How well do first-principles methods describe defect chalcopyrite HgAl2Se4 (I-4)?

### Lattice constant c
| source | value | notes |
|---|---|---|
| expt. | 10.74 Å | - |
| expt. | 10.72 Å | - |
| expt. | 10.7 Å | defect chalcopyrite, 298 K |
| GGA-PBEsol | 10.78 Å | calculated |